DFT results

r2SCAN gives a (110)-oriented fcc cobalt surface (half a plane of Co termination above Co) a scalar surface stress ½ Tr f (positive if tensile) of 2.2 N/m. r2SCAN with HSE06 band edges predicts that C incorporated on the N sublattice (C_N) in orthorhombic Ba2 N3 V1 (space group Cmce) (site 8e at 0.25 0.28 0.25, in the growth that favours it most) (remark: further charges may be stable) has a midgap formation energy of 1.31 eV. r2SCAN with HSE06 band edges gives a La-on-Ti antisite (LaTi) in monoclinic La2Ti2O7 (lanthanum dititanate) (space group P2_1) (site 2a at 0.47 0.09 0.38) (remark: further charges may be stable) a PL band width W(300 K) for electron capture by the 0 state of 0.79 eV. r2SCAN gives a random alloy of MnGa0.75Ir0.25 (space group P4/mmm) a formation energy of -0.29 eV per atom. r2SCAN with HSE06 band edges predicts that Zr incorporated on the Y sublattice (ZrY) in rhombohedral O12 W1 Y6 (space group R-3) (in the growth that favours it most) (remark: further charges may be stable) has a midgap formation energy of -0.88 eV. r2SCAN with HSE06 band edges gives a H interstitial (H_i) in orthorhombic calcium zirconium oxide (space group Pnma) (in the growth that favours it most) a formation energy in the +1 charge state with the Fermi level at the valence band maximum of -2.12 eV and a formation energy in the -1 charge state with the Fermi level at the valence band maximum of 6.33 eV. r2SCAN gives a (112)-oriented orthorhombic In4 La1 Pd1 surface (space group Cmcm) (In termination above Pd) a scalar surface stress ½ Tr f (positive if tensile) of 1.2 N/m. r2SCAN gives a (001)-oriented surface of orthorhombic YVO4 (yttrium orthovanadate) (space group Cmcm) (half a plane of Y termination above O) a scalar surface stress ½ Tr f (positive if tensile) of -0.3 N/m. r2SCAN with HSE06 band edges predicts that the Be vacancy (VBe) in tetragonal Be1 P4 Si2 Zn1 (space group I-4) (remark: further charges may be stable) has an unpaired electron number in the q = +2 state of 0.00, an unpaired electron number in the q = -1 state of 1 and an unpaired electron number in the q = -2 state of 0.00. r2SCAN gives a (101)-oriented tetragonal Cu2 Fe3 O8 Se2 Sr4 surface (space group I4/mmm) (2 Sr termination above 2 O) a work function φ of 2.21 eV. r2SCAN predicts that a (0001)-oriented rhombohedral Cu3 S3 Se1 V1 surface (space group R3m) (3 Cu termination above SeS3 and, on the other side, V termination above SeS3) has a γ_avg of 0.65 J m-2, an energy of the lowest unoccupied surface state below the CBM of 1.00 eV and a mean tensile surface stress averaged over in-plane directions of 0.3 N/m. r2SCAN with HSE06 band edges predicts that N incorporated on the P sublattice (NP) in 2-manganese tetraphosphide (space group P-1) (site 2i at 0.4 0.3 0.96) has a (0/-) thermodynamic transition level above the valence band edge of 1.21 eV, a (0/-) thermodynamic transition level below the conduction band edge of 0.33 eV, a (-/2-) thermodynamic transition level above the valence band edge of 1.32 eV and a (-/2-) thermodynamic transition level below the conduction band edge of 0.22 eV. DD-RSH-CAM gives Nb incorporated on the Mo sublattice (NbMo) in monoclinic ZrMo2O8 (zirconium molybdate) (space group C2/m) a PL band width W(300 K) for electron capture by the 0 state of 0.87 eV. r2SCAN+U predicts that a (010)-oriented monoclinic Ba1 F7 Fe1 Mn1 surface (space group P2_1/c) (F termination above F) has an energy of the lowest unoccupied surface state below the CBM of 0.23 eV and a scalar surface stress ½ Tr f (positive if tensile) of -0.2 N/m. r2SCAN predicts that a (103)-oriented tetragonal Ni2 O5 P1 surface (space group I4_1/amd) (O termination above P and, on the other side, O termination above O, Ni and O) has a γ_avg of 1.33 J m-2 and a mean tensile surface stress averaged over in-plane directions of 1.2 N/m. r2SCAN with HSE06 band edges predicts that Al incorporated on the Sn sublattice (AlSn) in benitoite-type BaSnSi3O9 (remark: further charges may be stable) has an unpaired electron number in the q = 0 state of 1 and an unpaired electron number in the q = -1 state of 0.00.